At the r2SCAN+rVV10 level, BiInSe3 (No. 62) shows an electron effective mass me* along the b direction of 0.21 m_0, an electron effective mass along [001] of 0.43 m_0 and an electron effective mass along a of 1.9 m_0.

According to r2SCAN+rVV10, Li2NpSnBr8 (P-1) has a me* at 11° from [1−10] of 14 m_0, a me* at 10° from [11−1] of 23 m_0 and a me* at 12° from [111] of 44 m_0.

At the r2SCAN+U level, YNiF5 (No. 15) shows an electron effective mass me* along the b direction of 5.0 m_0.

According to r2SCAN+U, FePdTeO6 (No. 102) has an in-plane (ab) electron effective mass of 1.2 m_0 and an electron effective mass along [001] of 6.7 m_0.

According to r2SCAN+rVV10, CsRb(O2)Cl (No. 8) has an electron effective mass me* along the b direction of 6.2 m_0, an effective mass of electrons at an angle of 7° to the crystallographic a axis of 6.2 m_0 and an effective mass of electrons at an angle of 7° to the normal of the ab plane of 33 m_0.

According to r2SCAN+rVV10, Tl3PrNd2Se6 (No. 12) has an electron effective mass along a of 0.50 m_0, an electron effective mass me* along the b direction of 0.51 m_0 and a conduction-band effective mass normal to the (001) plane of 4.0 m_0.

At the r2SCAN+rVV10 level, TlSrBr3 (No. 11) shows an electron effective mass me* along the b direction of 0.48 m_0, an effective mass of electrons at an angle of 19° to the crystallographic c axis of 0.51 m_0 and an electron mass in a direction 19° away from the perpendicular to the b–c plane of 1.1 m_0.

According to r2SCAN, Tl3NbO4 (No. 44) has an electron effective mass along a of 0.54 m_0, an electron effective mass me* along the b direction of 0.56 m_0 and an electron effective mass along [001] of 3.4 m_0.

According to r2SCAN, Li2CuPdO4 (P2/m) has an electron mass in a direction 2° away from the perpendicular to the b–c plane of 0.54 m_0, an effective mass of electrons at an angle of 2° to the crystallographic c axis of 0.99 m_0 and an electron effective mass me* along the b direction of 1.4 m_0.

According to r2SCAN+U, KFe2(HSeO3)(SeO3)3 (No. 3) has an electron effective mass me* along the b direction of 6.4 m_0.

At the r2SCAN level, CaIrF5 (C2/c) shows an electron effective mass along [001] of 0.61 m_0 and an electron effective mass me* along the b direction of 8.9 m_0.

According to r2SCAN, PbPdF4 (No. 140) has an in-plane (ab) electron effective mass of 1.8 m_0 and an electron effective mass along [001] of 0.92 m_0.

At the r2SCAN+rVV10 level, C7H7IO (No. 29) shows an electron effective mass along a of 2.5 m_0 and an electron effective mass me* along the b direction of 2.9 m_0.

At the r2SCAN+rVV10 level, C10H10CoN4O4 (P21/c) shows an electron effective mass me* along the b direction of 3.8 m_0.

At the r2SCAN+rVV10 level, KSe2Br4 (P1) shows an effective electron mass along a direction 12° from [010] of 1.2 m_0, a me* at 15° from [10−1] of 4.9 m_0 and an electron mass in a direction 19° away from the perpendicular to the b–c plane of 11 m_0.

According to r2SCAN, Ra3CaPb2O6 (No. 164) has an in-plane (ab) electron effective mass of 0.50 m_0 and an electron effective mass along [001] of 1.2 m_0.

At the r2SCAN level, mitscherlichite (K2CuCl4·2H2O) shows an in-plane (ab) electron effective mass of 38 m_0 and an electron effective mass along [001] of 47 m_0.

According to r2SCAN+rVV10, Tl2PbThSe4 (No. 10) has a me* at 3° from [101] of 0.25 m_0, an electron effective mass me* along the b direction of 0.27 m_0 and a me* at 7° from [10−1] of 1.1 m_0.

At the r2SCAN+rVV10 level, RbAgCu2Br4 (I222) shows an electron effective mass along a of 0.35 m_0, an electron effective mass me* along the b direction of 0.54 m_0 and an electron effective mass along [001] of 0.59 m_0.

According to r2SCAN, Na3WO4F (Pnma) has an electron effective mass me* along the b direction of 0.60 m_0, an electron effective mass along [001] of 0.62 m_0 and an electron effective mass along a of 0.71 m_0.

At the r2SCAN+rVV10 level, Na3I2Br (No. 71) shows an electron effective mass me* along the b direction of 0.30 m_0, an electron effective mass along [001] of 0.30 m_0 and an electron effective mass along a of 0.31 m_0.

According to r2SCAN+rVV10, C6H16CdN2O11 (C2/c) has an electron effective mass me* along the b direction of 4.3 m_0 and an electron effective mass along a of 8.4 m_0.

According to r2SCAN+rVV10, Sc2CBr2 (No. 164) has an in-plane (ab) electron effective mass of 0.44 m_0 and an electron effective mass along [001] of 4.0 m_0.

At the r2SCAN+rVV10 level, CaGa6Te10 (No. 5) shows an electron effective mass me* along the b direction of 0.46 m_0, a me* at 2° from [10−1] of 0.64 m_0 and a me* at 18° from [101] of 1.6 m_0.

According to r2SCAN, AuScGeS3 (Cmcm) has an electron effective mass along a of 0.36 m_0, an electron effective mass along [001] of 0.51 m_0 and an electron effective mass me* along the b direction of 0.78 m_0.

According to r2SCAN+rVV10, MnC6N2H4Br2 (No. 4) has an electron mass in a direction 11° away from the perpendicular to the b–c plane of 3.1 m_0, an effective mass of electrons at an angle of 11° to the crystallographic c axis of 5.0 m_0 and an electron effective mass me* along the b direction of 26 m_0.

According to r2SCAN+rVV10, C14H18BrNOS (No. 4) has an electron effective mass me* along the b direction of 0.87 m_0.

At the r2SCAN+rVV10 level, BiSbCl6 (No. 1) shows an effective mass of electrons at an angle of 4° to the crystallographic a axis of 0.17 m_0, a me* at 10° from [01−1] of 2.0 m_0 and a me* at 25° from [111] of 7.2 m_0.

According to r2SCAN+U, LiCrV(PO4)2F2 (No. 1) has an effective mass of electrons at an angle of 4° to the crystallographic a axis of 2.0 m_0 and a me* at 16° from [01−1] of 27 m_0.

At the r2SCAN level, CsNa3TiO4 (P-1) shows an electron mass in a direction 9° away from the perpendicular to the b–c plane of 0.58 m_0, a me* at 20° from [01−1] of 0.61 m_0 and a me* at 8° from [011] of 0.83 m_0.

According to r2SCAN+rVV10, Cs2OsBr2F4 (No. 69) has an electron effective mass along a of 4.6 m_0 and an electron effective mass me* along the b direction of 18 m_0.

According to r2SCAN+rVV10, RbCuNpSe3 (No. 63) has an electron effective mass along [001] of 2.5 m_0, an electron effective mass along a of 4.8 m_0 and an electron effective mass me* along the b direction of 48 m_0.